First-principles data

Crystal  Symmetry  experimental value  Functional  Remark  Theoretical band gap [eV]
molybdenum monoarsenide  P6₃/mmc, hexagonal  -  BEEF-vdW  -  0.00
TeO2  P42/mbc  TeO2 (amorphous): optical gap 3.37 eV  HSE06+D3  doubtful: two programs disagree under rev-vdW-DF2  4.80